DFT results

When C₁₁H₁₈Cl₂N₄OZn (space group No. 2) is calculated with r²SCAN+rVV10, the effective mass of electrons is 5.60 m_e.
We ran r²SCAN+rVV10 on BaPu₂Se₄ (space group No. 63) and found that its effective mass of electrons is 1.20 m_e.
We ran r²SCAN+rVV10 on C₃H₄CuN₃S (space group No. 14) and found that its effective mass of electrons is 2.40 m_e.
We ran r²SCAN on Sr₄MgFe₂O₆S₂ (space group No. 115) and found that its effective mass of electrons is 17.00 m_e.